Simulation summary

Task: estimate the r2SCAN+rVV10 result for a (100) slab of Al2CoMn2B2 (Cmmm, #65) (5.7 Å film).
Answer: density of states within about 0.2 eV of the Fermi energy 0.389 states/eV per atom, spin polarization near the Fermi level 6.74 % and maximum local spin moment 3.009 μ_B

Task: estimate the r²SCAN result for Ir3Ru (Pm-3m, #221).
Answer: density of states within about 0.2 eV of the Fermi energy 0.904 states/eV per atom and average Fermi velocity 6.877 10⁵ m/s

Q: What does HSE give for FrAlGe (P4/nmm)?
A: The density of states within about 0.2 eV of the Fermi energy is 0.076 states/eV per atom.

Task: estimate the BEEF-vdW result for a (101) film of Mg2Y3Sc (about 14 Å thick ({301} on the underlying tetragonal axes), with In for the outermost Mg).
Answer: density of states within about 0.2 eV of the Fermi energy 1.421 states/eV per atom

Q: What does r²SCAN give for a (101) slab of Bi2CuTi4 (I4/mcm, #140) (4.4 Å film)?
A: The density of states within about 0.2 eV of the Fermi energy is 1.347 states/eV per atom.

Task: estimate the r2SCAN+rVV10 result for a (110) slab of NiCo2Fe2 (I4mm, #107) (6.9 Å film).
Answer: density of states within about 0.2 eV of the Fermi energy 0.749 states/eV per atom, spin polarization near the Fermi level -56.64 % and maximum local spin moment 3.187 μ_B

Task: estimate the HSE result for the (110) surface of Mn5ZnGa4 (P4/mmm) (7.6 Å film).
Answer: density of states within about 0.2 eV of the Fermi energy 0.340 states/eV per atom, spin polarization near the Fermi level -9.88 % and maximum local spin moment 4.315 μ_B

Task: estimate the r²SCAN result for a (110) slab of CsCl-type AuSc (14.2 Å film).
Answer: density of states within about 0.2 eV of the Fermi energy 0.788 states/eV per atom